PBEsol gives the Nb-Mn-Ru compound Nb2MnRu in Fm-3m, cubic a formation energy from the elements of -0.15 eV atom⁻¹.